First-principles data

Calculations on the N_i× defect in dhcp Al in P6_3/mmc, hexagonal (48-atom cell) with DFT (r2SCAN) yield a D(E) averaged from about 0.4 eV below to about 0.4 eV above E_F of 0.335 states/eV per atom.